Relaxed structures from a DFT study of these cases:
- a 2-atom Sb cluster on Al(111)
- a single Sb adatom on Al(111)
- a 3-atom Sb cluster on Al(111)
- a 4-atom Sb cluster on Al(111)
- a 5-atom Sb cluster on Al(111)
- a 6-atom Sb cluster on Al(111)

They can include metastable forms and reference structures, such as a clean host or a free molecule. Learned potentials proposed many of the starting structures, and made any amorphous part.

A slab (Al64Sb), relaxed in r2SCAN+rVV10 with the first 32 atoms held:
65
Lattice="11.284 0 0 5.642 9.7722 0 0 0 25.4" pbc="T T F"
Al 1.41 0.814 2
Al 4.232 0.814 2
Al 7.052 0.814 2
Al 9.874 0.814 2
Al 2.821 3.257 2
Al 5.642 3.257 2
Al 8.463 3.257 2
Al 11.284 3.257 2
Al 4.232 5.7 2
Al 7.052 5.7 2
Al 9.874 5.7 2
Al 12.694 5.7 2
Al 5.642 8.143 2
Al 8.463 8.143 2
Al 11.284 8.143 2
Al 14.105 8.143 2
Al 2.821 1.629 4.303
Al 5.642 1.629 4.303
Al 8.463 1.629 4.303
Al 11.284 1.629 4.303
Al 4.232 4.072 4.303
Al 7.052 4.072 4.303
Al 9.874 4.072 4.303
Al 12.694 4.072 4.303
Al 5.642 6.515 4.303
Al 8.463 6.515 4.303
Al 11.284 6.515 4.303
Al 14.105 6.515 4.303
Al 7.052 8.958 4.303
Al 9.874 8.958 4.303
Al 12.694 8.958 4.303
Al 15.516 8.958 4.303
Al 0.002 0.001 6.569
Al 2.825 0.014 6.644
Al 5.646 -0.001 6.568
Al 1.424 2.44 6.644
Al 4.223 2.439 6.646
Al 7.056 2.443 6.561
Al 9.875 2.443 6.562
Al 5.644 4.89 6.561
Al 8.466 4.888 6.572
Al 11.288 4.891 6.561
Al 14.106 4.891 6.567
Al 7.053 7.331 6.562
Al 9.879 7.33 6.561
Al 12.703 7.334 6.584
Al 15.512 7.334 6.586
Al 14.107 9.768 6.586
Al 7.081 0.823 8.886
Al 9.854 0.822 8.887
Al 5.675 3.277 8.855
Al 8.466 3.264 8.876
Al 11.258 3.277 8.858
Al 4.253 5.721 8.886
Al 7.06 5.7 8.876
Al 9.873 5.7 8.873
Al 12.68 5.722 8.886
Al 5.639 8.123 8.887
Al 8.466 8.112 8.858
Al 11.295 8.121 8.886
Al 14.109 8.146 8.897
Al 1.319 0.762 8.964
Al 4.33 0.762 8.967
Al 2.824 3.37 8.966
Sb 2.819 1.629 11.015

A slab (Al64Sb), relaxed in RPBE with the first 32 atoms held:
65
Lattice="11.4993 0 0 5.7497 9.9587 0 0 0 25.8846" pbc="T T F"
Al 1.437 0.83 2.038
Al 4.313 0.83 2.038
Al 7.187 0.83 2.038
Al 10.062 0.83 2.038
Al 2.875 3.319 2.038
Al 5.75 3.319 2.038
Al 8.624 3.319 2.038
Al 11.499 3.319 2.038
Al 4.313 5.809 2.038
Al 7.187 5.809 2.038
Al 10.062 5.809 2.038
Al 12.936 5.809 2.038
Al 5.75 8.298 2.038
Al 8.625 8.298 2.038
Al 11.499 8.298 2.038
Al 14.374 8.298 2.038
Al 2.875 1.66 4.385
Al 5.75 1.66 4.385
Al 8.625 1.66 4.385
Al 11.499 1.66 4.385
Al 4.313 4.15 4.385
Al 7.187 4.15 4.385
Al 10.062 4.15 4.385
Al 12.936 4.15 4.385
Al 5.75 6.639 4.385
Al 8.625 6.639 4.385
Al 11.499 6.639 4.385
Al 14.374 6.639 4.385
Al 7.187 9.129 4.385
Al 10.062 9.129 4.385
Al 12.936 9.129 4.385
Al 15.812 9.129 4.385
Al 0.001 0.001 6.677
Al 5.747 0.001 6.677
Al 7.186 2.491 6.665
Al 10.062 2.491 6.665
Al 2.874 4.977 6.676
Al 5.75 4.978 6.665
Al 8.624 4.979 6.674
Al 11.498 4.978 6.665
Al 7.188 7.469 6.665
Al 10.06 7.469 6.665
Al 12.943 7.473 6.69
Al 15.804 7.473 6.69
Al 14.374 9.951 6.69
Al 2.874 0.018 6.769
Al 1.453 2.48 6.769
Al 4.295 2.48 6.769
Al 7.212 0.835 9.021
Al 10.035 0.835 9.021
Al 5.778 3.336 8.995
Al 8.624 3.326 9.011
Al 11.469 3.336 8.995
Al 4.329 5.829 9.021
Al 7.192 5.806 9.011
Al 10.055 5.805 9.011
Al 12.918 5.828 9.021
Al 5.74 8.273 9.021
Al 8.624 8.264 8.995
Al 11.506 8.274 9.021
Al 14.373 8.299 9.045
Al 1.328 0.767 9.149
Al 4.42 0.767 9.148
Al 2.874 3.445 9.148
Sb 2.876 1.66 11.204

A slab (Al64Sb), relaxed in PBEsol with the first 32 atoms held:
65
Lattice="11.3542 0 0 5.6771 9.833 0 0 0 25.558" pbc="T T F"
Al 1.419 0.819 2.012
Al 4.258 0.819 2.012
Al 7.096 0.819 2.012
Al 9.935 0.819 2.012
Al 2.838 3.277 2.012
Al 5.677 3.277 2.012
Al 8.516 3.277 2.012
Al 11.354 3.277 2.012
Al 4.258 5.735 2.012
Al 7.096 5.735 2.012
Al 9.935 5.735 2.012
Al 12.773 5.735 2.012
Al 5.677 8.194 2.012
Al 8.516 8.194 2.012
Al 11.354 8.194 2.012
Al 14.193 8.194 2.012
Al 2.838 1.639 4.33
Al 5.677 1.639 4.33
Al 8.516 1.639 4.33
Al 11.354 1.639 4.33
Al 4.258 4.097 4.33
Al 7.096 4.097 4.33
Al 9.935 4.097 4.33
Al 12.773 4.097 4.33
Al 5.677 6.556 4.33
Al 8.516 6.556 4.33
Al 11.354 6.556 4.33
Al 14.193 6.556 4.33
Al 7.096 9.014 4.33
Al 9.935 9.014 4.33
Al 12.773 9.014 4.33
Al 15.613 9.014 4.33
Al -0.001 0 6.599
Al 5.68 -0.001 6.598
Al 7.098 2.459 6.592
Al 9.935 2.459 6.592
Al 5.678 4.918 6.592
Al 8.516 4.917 6.6
Al 11.354 4.918 6.592
Al 14.193 4.92 6.598
Al 7.097 7.375 6.592
Al 9.936 7.375 6.592
Al 12.78 7.379 6.615
Al 15.607 7.379 6.616
Al 14.193 9.827 6.615
Al 2.839 0.014 6.679
Al 1.431 2.453 6.679
Al 4.247 2.452 6.68
Al 7.123 0.825 8.923
Al 9.911 0.825 8.923
Al 5.704 3.293 8.9
Al 8.516 3.284 8.912
Al 11.329 3.293 8.901
Al 7.102 5.734 8.912
Al 9.931 5.734 8.911
Al 4.276 5.756 8.923
Al 12.757 5.756 8.923
Al 5.67 8.171 8.923
Al 8.516 8.165 8.901
Al 11.363 8.17 8.923
Al 14.194 8.195 8.94
Al 1.317 0.76 9.011
Al 4.362 0.76 9.011
Al 2.839 3.398 9.011
Sb 2.839 1.639 11.037

A slab (Al64Sb2), relaxed in r2SCAN+rVV10 with the first 32 atoms held:
66
Lattice="11.284 0 0 5.642 9.7722 0 0 0 25.4" pbc="T T F"
Al 1.41 0.814 2
Al 4.232 0.814 2
Al 7.052 0.814 2
Al 9.874 0.814 2
Al 2.821 3.257 2
Al 5.642 3.257 2
Al 8.463 3.257 2
Al 11.284 3.257 2
Al 4.232 5.7 2
Al 7.052 5.7 2
Al 9.874 5.7 2
Al 12.694 5.7 2
Al 5.642 8.143 2
Al 8.463 8.143 2
Al 11.284 8.143 2
Al 14.105 8.143 2
Al 2.821 1.629 4.303
Al 5.642 1.629 4.303
Al 8.463 1.629 4.303
Al 11.284 1.629 4.303
Al 4.232 4.072 4.303
Al 7.052 4.072 4.303
Al 9.874 4.072 4.303
Al 12.694 4.072 4.303
Al 5.642 6.515 4.303
Al 8.463 6.515 4.303
Al 11.284 6.515 4.303
Al 14.105 6.515 4.303
Al 7.052 8.958 4.303
Al 9.874 8.958 4.303
Al 12.694 8.958 4.303
Al 15.516 8.958 4.303
Al 0.001 0.002 6.562
Al 2.821 0.023 6.641
Al 5.641 0.001 6.574
Al 4.218 2.43 6.616
Al 7.051 2.442 6.574
Al 9.875 2.444 6.562
Al 5.641 4.886 6.569
Al 8.469 4.89 6.572
Al 11.303 4.876 6.641
Al 14.087 4.881 6.616
Al 7.058 7.333 6.572
Al 9.886 7.337 6.58
Al 12.695 7.328 6.574
Al 15.514 7.329 6.575
Al 14.101 9.77 6.592
Al 1.417 2.447 6.701
Al 7.056 0.823 8.902
Al 9.832 0.791 8.888
Al 5.668 3.285 8.87
Al 8.428 3.27 8.876
Al 4.268 5.709 8.87
Al 7.066 5.709 8.884
Al 9.872 5.713 8.889
Al 5.636 8.107 8.876
Al 8.473 8.136 8.889
Al 14.114 8.143 8.902
Al 11.298 8.152 8.894
Al 1.309 0.74 8.951
Al 4.311 0.82 8.963
Al 11.168 3.207 8.951
Al 2.883 3.294 8.957
Al 12.739 5.767 8.964
Sb 2.7 1.46 11.148
Sb 12.486 4.052 11.148

A slab (Al64Sb2), relaxed in r2SCAN+rVV10 with the first 32 atoms held:
66
Lattice="11.284 0 0 5.642 9.7722 0 0 0 25.4" pbc="T T F"
Al 1.41 0.814 2
Al 4.232 0.814 2
Al 7.052 0.814 2
Al 9.874 0.814 2
Al 2.821 3.257 2
Al 5.642 3.257 2
Al 8.463 3.257 2
Al 11.284 3.257 2
Al 4.232 5.7 2
Al 7.052 5.7 2
Al 9.874 5.7 2
Al 12.694 5.7 2
Al 5.642 8.143 2
Al 8.463 8.143 2
Al 11.284 8.143 2
Al 14.105 8.143 2
Al 2.821 1.629 4.303
Al 5.642 1.629 4.303
Al 8.463 1.629 4.303
Al 11.284 1.629 4.303
Al 4.232 4.072 4.303
Al 7.052 4.072 4.303
Al 9.874 4.072 4.303
Al 12.694 4.072 4.303
Al 5.642 6.515 4.303
Al 8.463 6.515 4.303
Al 11.284 6.515 4.303
Al 14.105 6.515 4.303
Al 7.052 8.958 4.303
Al 9.874 8.958 4.303
Al 12.694 8.958 4.303
Al 15.516 8.958 4.303
Al 0.01 0.006 6.58
Al 8.469 0.003 6.571
Al 4.226 2.439 6.592
Al 7.054 2.444 6.563
Al 12.692 2.444 6.575
Al 9.873 2.465 6.644
Al 5.642 4.886 6.563
Al 11.27 4.872 6.619
Al 14.103 4.885 6.574
Al 4.237 7.332 6.571
Al 7.07 7.317 6.645
Al 9.854 7.324 6.62
Al 12.694 7.328 6.569
Al 8.462 9.77 6.575
Al 11.283 9.771 6.574
Al 8.467 4.889 6.708
Al 1.422 0.821 8.893
Al 4.238 0.812 8.902
Al 7.045 0.777 8.873
Al 9.882 0.805 8.889
Al 5.598 3.232 8.89
Al 2.822 3.264 8.9
Al 4.196 5.712 8.874
Al 12.719 5.726 8.872
Al 5.639 8.155 8.888
Al 11.319 8.151 8.872
Al 14.118 8.15 8.884
Al 8.36 3.182 8.955
Al 11.361 3.262 8.971
Al 6.935 5.647 8.956
Al 9.935 5.735 8.964
Al 8.505 8.209 8.969
Sb 9.751 3.894 11.154
Sb 8.259 6.488 11.153

A slab (Al64Sb2), relaxed in r2SCAN+rVV10 with the first 32 atoms held:
66
Lattice="11.284 0 0 5.642 9.7722 0 0 0 25.4" pbc="T T F"
Al 1.41 0.814 2
Al 4.232 0.814 2
Al 7.052 0.814 2
Al 9.874 0.814 2
Al 2.821 3.257 2
Al 5.642 3.257 2
Al 8.463 3.257 2
Al 11.284 3.257 2
Al 4.232 5.7 2
Al 7.052 5.7 2
Al 9.874 5.7 2
Al 12.694 5.7 2
Al 5.642 8.143 2
Al 8.463 8.143 2
Al 11.284 8.143 2
Al 14.105 8.143 2
Al 2.821 1.629 4.303
Al 5.642 1.629 4.303
Al 8.463 1.629 4.303
Al 11.284 1.629 4.303
Al 4.232 4.072 4.303
Al 7.052 4.072 4.303
Al 9.874 4.072 4.303
Al 12.694 4.072 4.303
Al 5.642 6.515 4.303
Al 8.463 6.515 4.303
Al 11.284 6.515 4.303
Al 14.105 6.515 4.303
Al 7.052 8.958 4.303
Al 9.874 8.958 4.303
Al 12.694 8.958 4.303
Al 15.516 8.958 4.303
Al 2.812 0.003 6.599
Al 8.458 0.001 6.592
Al 4.227 2.45 6.596
Al 7.057 2.428 6.576
Al 9.889 2.437 6.591
Al 2.825 4.883 6.579
Al 5.651 4.889 6.563
Al 8.478 4.878 6.591
Al 11.298 4.875 6.592
Al 4.232 7.329 6.586
Al 7.053 7.321 6.563
Al 9.891 7.335 6.576
Al 12.693 7.332 6.589
Al 5.646 9.769 6.578
Al 11.304 9.761 6.626
Al 1.441 2.427 6.665
Al 4.204 0.833 8.814
Al 5.668 3.32 8.81
Al 8.421 8.093 8.811
Al 9.855 0.81 8.905
Al 11.304 3.244 8.919
Al 8.478 3.265 8.902
Al 4.237 5.735 8.887
Al 7.058 5.699 8.881
Al 9.876 5.69 8.904
Al 12.687 5.717 8.903
Al 5.614 8.123 8.884
Al 14.076 8.158 8.894
Al 1.352 0.733 9.002
Al 7.062 0.867 8.992
Al 2.865 3.354 9.004
Al 11.248 8.11 8.991
Sb 2.827 1.623 11.143
Sb 5.481 0.091 11.154

A slab (Al64Sb2), relaxed in RPBE with the first 32 atoms held:
66
Lattice="11.4993 0 0 5.7497 9.9587 0 0 0 25.8846" pbc="T T F"
Al 1.437 0.83 2.038
Al 4.313 0.83 2.038
Al 7.187 0.83 2.038
Al 10.062 0.83 2.038
Al 2.875 3.319 2.038
Al 5.75 3.319 2.038
Al 8.624 3.319 2.038
Al 11.499 3.319 2.038
Al 4.313 5.809 2.038
Al 7.187 5.809 2.038
Al 10.062 5.809 2.038
Al 12.936 5.809 2.038
Al 5.75 8.298 2.038
Al 8.625 8.298 2.038
Al 11.499 8.298 2.038
Al 14.374 8.298 2.038
Al 2.875 1.66 4.385
Al 5.75 1.66 4.385
Al 8.625 1.66 4.385
Al 11.499 1.66 4.385
Al 4.313 4.15 4.385
Al 7.187 4.15 4.385
Al 10.062 4.15 4.385
Al 12.936 4.15 4.385
Al 5.75 6.639 4.385
Al 8.625 6.639 4.385
Al 11.499 6.639 4.385
Al 14.374 6.639 4.385
Al 7.187 9.129 4.385
Al 10.062 9.129 4.385
Al 12.936 9.129 4.385
Al 15.812 9.129 4.385
Al 0.01 0.006 6.682
Al 8.633 0.004 6.671
Al 4.308 2.487 6.687
Al 7.194 2.493 6.663
Al 12.931 2.491 6.675
Al 5.756 4.984 6.663
Al 11.477 4.963 6.731
Al 14.37 4.979 6.671
Al 4.32 7.474 6.671
Al 10.037 7.459 6.731
Al 12.932 7.467 6.667
Al 8.622 9.954 6.675
Al 11.497 9.955 6.671
Al 10.059 2.521 6.765
Al 8.631 4.983 6.845
Al 7.213 7.451 6.765
Al 1.455 0.84 9.017
Al 4.322 0.83 9.03
Al 7.181 0.791 8.997
Al 10.075 0.828 9.026
Al 2.879 3.329 9.031
Al 5.702 3.293 9.013
Al 4.276 5.824 8.997
Al 12.966 5.838 9
Al 5.754 8.312 9.026
Al 11.538 8.31 9
Al 14.394 8.311 9.01
Al 8.501 3.236 9.12
Al 11.591 3.33 9.136
Al 7.053 5.745 9.12
Al 10.146 5.858 9.134
Al 8.68 8.374 9.135
Sb 9.926 3.974 11.333
Sb 8.408 6.609 11.333

A slab (Al64Sb2), relaxed in PBEsol with the first 32 atoms held:
66
Lattice="11.3542 0 0 5.6771 9.833 0 0 0 25.558" pbc="T T F"
Al 1.419 0.819 2.012
Al 4.258 0.819 2.012
Al 7.096 0.819 2.012
Al 9.935 0.819 2.012
Al 2.838 3.277 2.012
Al 5.677 3.277 2.012
Al 8.516 3.277 2.012
Al 11.354 3.277 2.012
Al 4.258 5.735 2.012
Al 7.096 5.735 2.012
Al 9.935 5.735 2.012
Al 12.773 5.735 2.012
Al 5.677 8.194 2.012
Al 8.516 8.194 2.012
Al 11.354 8.194 2.012
Al 14.193 8.194 2.012
Al 2.838 1.639 4.33
Al 5.677 1.639 4.33
Al 8.516 1.639 4.33
Al 11.354 1.639 4.33
Al 4.258 4.097 4.33
Al 7.096 4.097 4.33
Al 9.935 4.097 4.33
Al 12.773 4.097 4.33
Al 5.677 6.556 4.33
Al 8.516 6.556 4.33
Al 11.354 6.556 4.33
Al 14.193 6.556 4.33
Al 7.096 9.014 4.33
Al 9.935 9.014 4.33
Al 12.773 9.014 4.33
Al 15.613 9.014 4.33
Al 0.01 0.006 6.611
Al 8.523 0.003 6.6
Al 4.253 2.455 6.617
Al 7.098 2.459 6.588
Al 12.771 2.458 6.602
Al 5.678 4.918 6.588
Al 11.339 4.901 6.647
Al 14.19 4.917 6.601
Al 4.264 7.379 6.6
Al 9.914 7.37 6.647
Al 12.772 7.374 6.597
Al 8.514 9.831 6.602
Al 11.353 9.831 6.601
Al 9.934 2.482 6.677
Al 8.521 4.92 6.738
Al 7.116 7.362 6.677
Al 1.433 0.828 8.927
Al 4.265 0.819 8.935
Al 7.089 0.782 8.907
Al 9.944 0.817 8.934
Al 2.841 3.285 8.935
Al 5.631 3.251 8.921
Al 4.222 5.748 8.907
Al 12.797 5.761 8.909
Al 5.679 8.204 8.933
Al 11.388 8.202 8.909
Al 14.208 8.203 8.918
Al 8.401 3.201 8.989
Al 11.438 3.283 9.011
Al 6.973 5.675 8.99
Al 10.004 5.775 8.996
Al 8.562 8.265 9.011
Sb 9.803 3.934 11.172
Sb 8.316 6.52 11.171

A slab (Al64Sb3), relaxed in r2SCAN+rVV10 with the first 32 atoms held:
67
Lattice="11.284 0 0 5.642 9.7722 0 0 0 25.4" pbc="T T F"
Al 1.41 0.814 2
Al 4.232 0.814 2
Al 7.052 0.814 2
Al 9.874 0.814 2
Al 2.821 3.257 2
Al 5.642 3.257 2
Al 8.463 3.257 2
Al 11.284 3.257 2
Al 4.232 5.7 2
Al 7.052 5.7 2
Al 9.874 5.7 2
Al 12.694 5.7 2
Al 5.642 8.143 2
Al 8.463 8.143 2
Al 11.284 8.143 2
Al 14.105 8.143 2
Al 2.821 1.629 4.303
Al 5.642 1.629 4.303
Al 8.463 1.629 4.303
Al 11.284 1.629 4.303
Al 4.232 4.072 4.303
Al 7.052 4.072 4.303
Al 9.874 4.072 4.303
Al 12.694 4.072 4.303
Al 5.642 6.515 4.303
Al 8.463 6.515 4.303
Al 11.284 6.515 4.303
Al 14.105 6.515 4.303
Al 7.052 8.958 4.303
Al 9.874 8.958 4.303
Al 12.694 8.958 4.303
Al 15.516 8.958 4.303
Al 2.823 4.888 6.542
Al 7.048 7.327 6.54
Al 5.667 0.015 6.563
Al 1.406 2.437 6.566
Al 4.241 2.441 6.553
Al 9.854 2.432 6.62
Al 5.655 4.871 6.617
Al 8.45 4.874 6.622
Al 11.276 4.886 6.566
Al 9.872 7.329 6.567
Al 12.697 7.339 6.553
Al 15.508 7.349 6.617
Al 8.462 9.771 6.567
Al 16.909 9.767 6.623
Al 8.479 0.018 6.722
Al 7.076 2.449 6.722
Al 2.796 3.268 8.845
Al 4.227 5.698 8.846
Al 12.691 5.674 8.845
Al 1.438 0.845 8.867
Al 4.212 0.81 8.866
Al 5.535 3.213 8.944
Al 11.315 3.275 8.883
Al 9.914 5.71 8.867
Al 7.106 5.791 8.899
Al 5.747 8.145 8.899
Al 11.271 8.129 8.865
Al 14.013 8.073 8.943
Al 8.506 8.169 8.88
Al 6.973 0.769 9.004
Al 9.957 0.854 9.045
Al 8.539 3.31 9.045
Sb 6.779 4.244 11.089
Sb 15.527 8.634 11.089
Sb 8.318 1.544 11.272

A slab (Al64Sb3), relaxed in r2SCAN+rVV10 with the first 32 atoms held:
67
Lattice="11.284 0 0 5.642 9.7722 0 0 0 25.4" pbc="T T F"
Al 1.41 0.814 2
Al 4.232 0.814 2
Al 7.052 0.814 2
Al 9.874 0.814 2
Al 2.821 3.257 2
Al 5.642 3.257 2
Al 8.463 3.257 2
Al 11.284 3.257 2
Al 4.232 5.7 2
Al 7.052 5.7 2
Al 9.874 5.7 2
Al 12.694 5.7 2
Al 5.642 8.143 2
Al 8.463 8.143 2
Al 11.284 8.143 2
Al 14.105 8.143 2
Al 2.821 1.629 4.303
Al 5.642 1.629 4.303
Al 8.463 1.629 4.303
Al 11.284 1.629 4.303
Al 4.232 4.072 4.303
Al 7.052 4.072 4.303
Al 9.874 4.072 4.303
Al 12.694 4.072 4.303
Al 5.642 6.515 4.303
Al 8.463 6.515 4.303
Al 11.284 6.515 4.303
Al 14.105 6.515 4.303
Al 7.052 8.958 4.303
Al 9.874 8.958 4.303
Al 12.694 8.958 4.303
Al 15.516 8.958 4.303
Al 14.1 9.768 6.546
Al 2.82 0.002 6.563
Al 5.626 0.006 6.644
Al 1.411 2.443 6.564
Al 4.245 2.426 6.631
Al 7.032 2.439 6.621
Al 9.867 2.444 6.571
Al 5.636 4.883 6.573
Al 8.456 4.882 6.577
Al 11.286 4.884 6.563
Al 14.097 4.907 6.632
Al 7.045 7.325 6.578
Al 9.874 7.328 6.574
Al 12.694 7.312 6.647
Al 15.5 7.315 6.625
Al 5.64 9.765 6.571
Al 1.4 0.821 8.878
Al 7.135 0.825 8.911
Al 9.907 0.835 8.872
Al 11.285 3.247 8.877
Al 2.815 3.255 8.871
Al 5.655 3.3 8.929
Al 8.485 3.269 8.871
Al 4.273 5.693 8.931
Al 7.077 5.715 8.904
Al 9.858 5.681 8.875
Al 8.439 8.139 8.874
Al 11.239 8.12 8.857
Al 5.663 8.158 8.872
Al 14.152 8.216 8.919
Al 4.146 0.811 8.993
Al 12.651 5.632 8.996
Sb 5.727 1.233 11.202
Sb 13.818 6.786 11.203
Sb 11.231 8.109 11.547

A slab (Al64Sb3), relaxed in RPBE with the first 32 atoms held:
67
Lattice="11.4993 0 0 5.7497 9.9587 0 0 0 25.8846" pbc="T T F"
Al 1.437 0.83 2.038
Al 4.313 0.83 2.038
Al 7.187 0.83 2.038
Al 10.062 0.83 2.038
Al 2.875 3.319 2.038
Al 5.75 3.319 2.038
Al 8.624 3.319 2.038
Al 11.499 3.319 2.038
Al 4.313 5.809 2.038
Al 7.187 5.809 2.038
Al 10.062 5.809 2.038
Al 12.936 5.809 2.038
Al 5.75 8.298 2.038
Al 8.625 8.298 2.038
Al 11.499 8.298 2.038
Al 14.374 8.298 2.038
Al 2.875 1.66 4.385
Al 5.75 1.66 4.385
Al 8.625 1.66 4.385
Al 11.499 1.66 4.385
Al 4.313 4.15 4.385
Al 7.187 4.15 4.385
Al 10.062 4.15 4.385
Al 12.936 4.15 4.385
Al 5.75 6.639 4.385
Al 8.625 6.639 4.385
Al 11.499 6.639 4.385
Al 14.374 6.639 4.385
Al 7.187 9.129 4.385
Al 10.062 9.129 4.385
Al 12.936 9.129 4.385
Al 15.812 9.129 4.385
Al 2.882 4.984 6.639
Al 7.178 7.465 6.645
Al 2.874 -0.001 6.661
Al 5.784 0.02 6.661
Al 1.433 2.481 6.661
Al 4.326 2.489 6.653
Al 10.039 2.477 6.722
Al 5.769 4.957 6.737
Al 8.607 4.962 6.736
Al 11.489 4.98 6.661
Al 10.061 7.468 6.661
Al 12.942 7.482 6.653
Al 15.802 7.497 6.737
Al 17.225 9.952 6.737
Al 8.642 0.025 6.863
Al 7.217 2.493 6.863
Al 4.294 0.822 8.986
Al 1.475 0.856 8.996
Al 2.852 3.331 8.963
Al 11.539 3.343 9.013
Al 4.31 5.808 8.971
Al 10.102 5.829 8.996
Al 12.934 5.784 8.963
Al 8.668 8.325 9
Al 11.483 8.287 8.986
Al 5.629 3.263 9.107
Al 7.249 5.907 9.057
Al 14.264 8.223 9.107
Al 5.866 8.304 9.06
Al 7.097 0.778 9.173
Al 10.169 0.895 9.219
Al 8.734 3.38 9.219
Sb 6.925 4.299 11.265
Sb 15.808 8.828 11.267
Sb 8.466 1.567 11.469

A slab (Al64Sb3), relaxed in PBEsol with the first 32 atoms held:
67
Lattice="11.3542 0 0 5.6771 9.833 0 0 0 25.558" pbc="T T F"
Al 1.419 0.819 2.012
Al 4.258 0.819 2.012
Al 7.096 0.819 2.012
Al 9.935 0.819 2.012
Al 2.838 3.277 2.012
Al 5.677 3.277 2.012
Al 8.516 3.277 2.012
Al 11.354 3.277 2.012
Al 4.258 5.735 2.012
Al 7.096 5.735 2.012
Al 9.935 5.735 2.012
Al 12.773 5.735 2.012
Al 5.677 8.194 2.012
Al 8.516 8.194 2.012
Al 11.354 8.194 2.012
Al 14.193 8.194 2.012
Al 2.838 1.639 4.33
Al 5.677 1.639 4.33
Al 8.516 1.639 4.33
Al 11.354 1.639 4.33
Al 4.258 4.097 4.33
Al 7.096 4.097 4.33
Al 9.935 4.097 4.33
Al 12.773 4.097 4.33
Al 5.677 6.556 4.33
Al 8.516 6.556 4.33
Al 11.354 6.556 4.33
Al 14.193 6.556 4.33
Al 7.096 9.014 4.33
Al 9.935 9.014 4.33
Al 12.773 9.014 4.33
Al 15.613 9.014 4.33
Al 2.838 0 6.592
Al 5.704 0.015 6.586
Al 9.917 2.447 6.645
Al 1.416 2.452 6.593
Al 4.266 2.456 6.578
Al 2.844 4.92 6.571
Al 11.347 4.918 6.592
Al 7.092 7.372 6.567
Al 9.934 7.373 6.592
Al 12.775 7.383 6.577
Al 5.691 4.9 6.658
Al 8.501 4.904 6.655
Al 15.603 7.396 6.658
Al 17.012 9.828 6.658
Al 8.534 0.022 6.761
Al 7.122 2.461 6.758
Al 1.452 0.846 8.908
Al 4.238 0.811 8.894
Al 2.816 3.289 8.876
Al 11.391 3.301 8.925
Al 4.261 5.738 8.899
Al 9.972 5.75 8.905
Al 12.772 5.712 8.875
Al 7.155 5.834 8.944
Al 5.79 8.198 8.946
Al 8.558 8.219 8.909
Al 11.336 8.18 8.894
Al 7.008 0.768 9.046
Al 5.562 3.219 8.98
Al 14.084 8.126 8.981
Al 10.038 0.88 9.099
Al 8.613 3.331 9.085
Sb 6.846 4.234 11.107
Sb 15.604 8.722 11.112
Sb 8.362 1.549 11.302

A slab (Al64Sb4), relaxed in r2SCAN+rVV10 with the first 32 atoms held:
68
Lattice="11.284 0 0 5.642 9.7722 0 0 0 25.4" pbc="T T F"
Al 1.41 0.814 2
Al 4.232 0.814 2
Al 7.052 0.814 2
Al 9.874 0.814 2
Al 2.821 3.257 2
Al 5.642 3.257 2
Al 8.463 3.257 2
Al 11.284 3.257 2
Al 4.232 5.7 2
Al 7.052 5.7 2
Al 9.874 5.7 2
Al 12.694 5.7 2
Al 5.642 8.143 2
Al 8.463 8.143 2
Al 11.284 8.143 2
Al 14.105 8.143 2
Al 2.821 1.629 4.303
Al 5.642 1.629 4.303
Al 8.463 1.629 4.303
Al 11.284 1.629 4.303
Al 4.232 4.072 4.303
Al 7.052 4.072 4.303
Al 9.874 4.072 4.303
Al 12.694 4.072 4.303
Al 5.642 6.515 4.303
Al 8.463 6.515 4.303
Al 11.284 6.515 4.303
Al 14.105 6.515 4.303
Al 7.052 8.958 4.303
Al 9.874 8.958 4.303
Al 12.694 8.958 4.303
Al 15.516 8.958 4.303
Al 4.229 2.442 6.546
Al 9.876 2.441 6.546
Al 7.051 7.334 6.546
Al 7.053 2.437 6.557
Al 12.695 2.46 6.617
Al 5.637 4.89 6.557
Al 8.469 4.89 6.554
Al 11.299 4.881 6.625
Al 14.09 4.882 6.628
Al 9.876 7.346 6.625
Al 12.694 7.329 6.567
Al 15.513 7.347 6.627
Al 8.477 9.765 6.617
Al 11.272 9.762 6.629
Al 14.118 9.762 6.627
Al 16.914 9.766 6.618
Al 1.418 0.819 8.798
Al 9.854 5.69 8.847
Al 7.058 0.84 8.853
Al 4.279 0.888 8.937
Al 9.839 0.886 8.937
Al 2.909 3.262 8.936
Al 5.675 3.276 8.864
Al 8.441 3.275 8.862
Al 11.204 3.258 8.934
Al 4.257 5.692 8.853
Al 7.056 5.673 8.861
Al 5.687 8.079 8.936
Al 8.423 8.075 8.933
Al 12.698 5.744 8.956
Al 11.323 8.125 8.956
Al 14.077 8.127 8.956
Sb 12.692 3.87 11.134
Sb 9.694 9.056 11.135
Sb 15.701 9.064 11.142
Sb 1.413 0.816 11.478
